{"formula": "gas-phase reaction NbHCl4 → NbCl4 + H", "xc": "ωB97M(2)//PBE0-D3(BJ)", "remark": "not checked against measurements", "bond dissociation enthalpy at 298 K [kJ/mol]": 189.0}
{"formula": "4H-SiC", "sg": "P63mc", "case": "Mg on Si's site next to interstitial C, 4H polytype, charge 0, C1 symmetry, local vibrational mode: the highest of 2, mainly a stretch of C-C", "xc": "PBEsol at r2SCAN's lattice", "remark": "the structure may be metastable in r2SCAN", "harmonic wavenumber [cm-1]": 1887}
{"formula": "2H-WSe2", "sg": "P63/mmc", "case": "N on Se's site next to O on Se's site, 2H polytype, at the measured lattice, charge -1, atom: O with 3 W at 2.09 Å and 1 N at 2.40 Å, part of the defect", "xc": "r2SCAN ΔSCF", "remark": "such values missed their lab check", "core-level O 1s binding-energy shift (relative to O on Se's site at charge 0) [eV]": -0.75, "initial-state part of the O 1s shift (relative to O on Se's site at charge 0) [eV]": -0.72, "final-state (screening) part of the O 1s shift (relative to O on Se's site at charge 0) [eV]": -0.03}
{"formula": "amorphous In-Ga-Zn oxide (In:Ga:Zn = 2:1:1)", "case": "Ga atom (bonded to 4 O at 1.85 to 1.97 Å), defect-free, quenched sample 7", "xc": "DFT (r2SCAN)", "remark": "such values missed their lab check; a learned potential made the glass", "quadrupole coupling C_Q of ⁷¹Ga [MHz]": 29.2, "field-gradient asymmetry η": 0.76}